First-principles data

[HSE06] hafnium oxide (Pca21, #29), F_O–F_O pair, charge +1, spin 1/2, on the O site with 3 Hf at a mean 2.10 Å and the O site with 3 Hf at a mean 2.10 Å, about C1 symmetry, nucleus: Hf with 7 O at 2.05 to 2.23 Å, 3.34 Å from the atom with the most spin (remark: this charge is never the stable one; the electron may be partly the host's own): atomic spin population (Voronoi partitioning) = 0.018 electrons, s-orbital spin population in the atom's PAW sphere = 0.001 electrons, p-projected spin magnetization within the atom's PAW sphere = 0.001 electrons, d-orbital spin population in the atom's PAW sphere = 0.016 electrons
[PBEsol on HSE06 geometries] 4H-silicon carbide (P63mc, #186), B_Si–Cl_C pair, 4H polytype, charge -1, spin 1/2, on the hexagonal site of C and the quasi-cubic site of Si, about C1 symmetry, nucleus: Si with 3 C at 1.83 to 1.84 Å and 1 Cl at 2.44 Å, with the most spin: atomic spin population (Voronoi partitioning) = 0.252 electrons
[r2SCAN on HSE06 geometries] diamond cubic silicon (Fd-3m, #227), Be_i defect, charge +1, spin 1/2, about D3d symmetry, nucleus: Si with 4 Si at 2.35 to 2.36 Å, 5.25 Å from the atom with the most spin, mean of 6 alike: atomic spin population (Voronoi partitioning) = 0.005 electrons